Computed values

hexagonal BaCd5 (space group P6/mmm, hexagonal) (keeping the BaAg5 lattice) was studied in HSEsol+SOC, where its computed E_g equals 0.00 eV.
Within DFT-PBEsol, orthorhombic Ti5Nb (space group Cmmm, orthorhombic) is found to have a formation energy per atom of 0.07 eV atom⁻¹.